First-principles data

compound; space group; case; theory; remark; result
ZrPtNi₄; F4̄3m, #216; -; r2SCAN; -; electronic DOS in a window of about ±0.4 eV centered on the Fermi energy 1.004 states/eV per atom
FeCo₂Pd₃; Cm, #8; -; r2SCAN; -; "electronic DOS in a window of about ±0.4 eV centered on the Fermi energy 0.826 states/eV per atom; near-EF spin polarization -64.93 %; highest spin magnetic moment among all atomic sites 3.112 Bohr magnetons"
V₃WB₈; P6/mmm, #191; -; LDA; -; electronic DOS in a window of about ±0.4 eV centered on the Fermi energy 0.443 states/eV per atom
PtPd₂Ni₅; Pmm2, #25; neutral Pd_Pt defect, supercell size: 32 atoms; r2SCAN; doubtful: the cells may be in different spin or electronic states, so their differences needn't come from the stated change; "electronic DOS in a window of about ±0.4 eV centered on the Fermi energy 1.055 states/eV per atom; near-EF spin polarization -70.17 %; M_tot per cell 20.64 Bohr magnetons"
CrMnPd6; P4/mmm; Re substituting for Mn, 1 in 4; PBEsol; -; "electronic DOS in a window of about ±0.4 eV centered on the Fermi energy 1.041 states/eV per atom; near-EF spin polarization 43.83 %; M_tot per cell 23.84 Bohr magnetons; highest spin magnetic moment among all atomic sites 3.937 Bohr magnetons"
Ti₈C₄N₃O; R3̄m, #166; Cl_C defect (site 1 of 2), 1 out of 8; OFR2; -; electronic DOS in a window of about ±0.4 eV centered on the Fermi energy 0.375 states/eV per atom
Sr₂Ag₃Zn; Fmmm, #69; Ba_Sr defect (next to 8 Ag and 4 Zn), 1 out of 12; PBEsol; -; electronic DOS in a window of about ±0.4 eV centered on the Fermi energy 0.513 states/eV per atom
ordered ZrS₁.₅Te₀.₅; C2/m, #12; Sb_S defect (site 2 of 3), 1 out of 18; rVV10; -; electronic DOS in a window of about ±0.4 eV centered on the Fermi energy 0.229 states/eV per atom